MACE-MPA-0 (machine-learned potential) predicts that tetragonal Fe3Mn5N2 (#139) has a transverse speed of sound in a polycrystal of 3.433 km/s and an elastic Debye temperature of 521.0 K. DFT-PBEsol gives orthorhombic AgYTe2 (#19) a transverse speed of sound in a polycrystal of 1.796 km/s and an elastic Debye temperature of 196.1 K. PET-OMAD-S (machine-learned potential) gives ScHfZr3 (Cm) a transverse speed of sound in a polycrystal of 1.852 km/s and an elastic Debye temperature of 221.3 K. DFT-PBEsol predicts that orthorhombic La2S2Se (#71) has a transverse speed of sound in a polycrystal of 1.845 km/s and an elastic Debye temperature of 194.6 K. DFT-PBEsol predicts that cubic KCsGeCl6 (#216) has a transverse speed of sound in a polycrystal of 1.475 km/s and an elastic Debye temperature of 161.6 K. DFT-PBEsol predicts that rhombohedral CoRh3Ca2 (#166) has a transverse speed of sound in a polycrystal of 2.599 km/s and an elastic Debye temperature of 340.2 K. DFT-PBEsol gives monoclinic AlInBSb3 (#8) a transverse speed of sound in a polycrystal of 2.451 km/s and an elastic Debye temperature of 272.3 K. MACE-MPA-0 (machine-learned potential) gives monoclinic Al3Cd3Sb3S2O (#8) a transverse speed of sound in a polycrystal of 1.869 km/s and an elastic Debye temperature of 211.4 K. PET-MAD-S 1.6+D3(BJ) (machine-learned potential) gives orthorhombic Fr2SeS2 (#36) a transverse speed of sound in a polycrystal of 1.075 km/s and an elastic Debye temperature of 107.5 K. DFT-PBEsol predicts that orthorhombic Sn3Pt4Ti4Si (#38) has a transverse speed of sound in a polycrystal of 2.523 km/s and an elastic Debye temperature of 316.8 K. DFT-r2SCAN predicts that monoclinic PbSb2O6 (#12) has a transverse speed of sound in a polycrystal of 2.592 km/s and an elastic Debye temperature of 347.4 K. DFT-PBEsol gives monoclinic Au4Ca4As3P (#8) a transverse speed of sound in a polycrystal of 2.095 km/s and an elastic Debye temperature of 250.5 K. MACE-MPA-0 (machine-learned potential) predicts that Ba2Ir2CoRhB4 (C222) has a transverse speed of sound in a polycrystal of 2.261 km/s and an elastic Debye temperature of 287.6 K. DFT-PBEsol gives orthorhombic In2TeS (#31) a transverse speed of sound in a polycrystal of 1.711 km/s and an elastic Debye temperature of 187.5 K. DFT-PBEsol gives tetragonal Al5P2As3 (#119) a transverse speed of sound in a polycrystal of 3.615 km/s and an elastic Debye temperature of 428.5 K. PET-OMAD-S (machine-learned potential) predicts that cubic Sn3CdSe4 (#221) has a transverse speed of sound in a polycrystal of 1.854 km/s and an elastic Debye temperature of 210.3 K.